| Formula | Method | Valence offset (film less substrate) [eV] | Conduction offset (film less substrate) [eV] |
|---|---|---|---|
| monoclinic Ba3As14(010) on a cubic GaAs(110) substrate | r2SCAN+rVV10 with HSE06 band edges | -0.946 | -0.493 |